{"compound": "hexagonal Ag2O", "space_group": "P-3m1", "system": "(11-20) surface, 4.6 Å film", "method": "r²SCAN", "theoretical band gap [eV]": 0.00, "experiment": "bulk Ag2O (Pn-3m): band gap 1.4 eV (direct, approximate)"}
{"compound": "rhombohedral Ti₃NiO₆", "space_group": "#146", "method": "GGA-PBE", "a-axis length [Å]": 5.053, "unit-cell parameter c [Å]": 14.17}
{"compound": "monoclinic TiNbSi₄", "space_group": "#11", "method": "SevenNet-0 (machine-learned potential)", "wavenumber of the lowest-lying optical phonon at the Brillouin zone centre (negative if imaginary) [cm-1]": 76.00}
{"compound": "Sb₃GaSe₄Te₂", "system": "sheet", "method": "GGA-PBEsol", "a-axis length [Å]": 4.004, "unit cell dimension b [Å]": 7.018, "average nearest-neighbour interatomic distance [Å]": 2.753, "thickness t measured between outermost atomic centres [Å]": 6.747, "mean interatomic distance between selenium and its 3 nearest neighbouring atoms [Å]": 2.796}
{"compound": "monoclinic Hf₃TaTi₄Si₈", "space_group": "#6", "system": "neutral tantalum self-interstitial, supercell size: 32 atoms", "method": "RPBE", "electronic DOS in a window of about ±0.4 eV centered on the Fermi energy [states/eV per atom]": 0.418}
{"compound": "monoclinic YScAlN₃", "space_group": "#15", "method": "HSE", "theoretical band gap [eV]": 1.65}
{"compound": "antifluorite Na2Se", "space_group": "Fm-3m", "system": "(110) surface, 4.8 Å film", "method": "GGA-PBE", "electron affinity (EA) [eV]": 2.28}
{"compound": "VNbO4", "space_group": "P21/c", "system": "(010) surface, 9.4 Å film", "method": "GGA-PBEsol", "vacuum work function [eV]": 5.27}